First-principles data

We ran transition-state theory on PBEsol with r²SCAN+rVV10's prefactor on one W adatom on 0.25 ML C/Cu(100) (remark: not checked against measurements; a lower site may have been missed; the adatom is metastable, as it's lower once it enters or rearranges the surface; functionals disagree on its spin; the added element's arrangement is assumed) and found that its hopping rate per path in the easiest direction at 25 °C is 320 s⁻¹, its hopping rate per path in the easiest direction at 100 °C is 32000 s⁻¹, its hopping rate per path in the easiest direction at 250 °C is 5.9e+06 s⁻¹ and its hopping rate per path in the easiest direction at 400 °C is 1.1e+08 s⁻¹.
When a single Ni adatom on the Pt(100) surface is calculated with transition-state theory on RPBE with r²SCAN+rVV10's prefactor (remark: the same calculation in r2SCAN+rVV10 missed its lab check on barriers), the hopping rate per path in the easiest direction at 25 °C is 0.0023 s⁻¹, the hopping rate per path in the easiest direction at 100 °C is 2.6 s⁻¹, the hopping rate per path in the easiest direction at 250 °C is 8200 s⁻¹ and the hopping rate per path in the easiest direction at 400 °C is 700000 s⁻¹.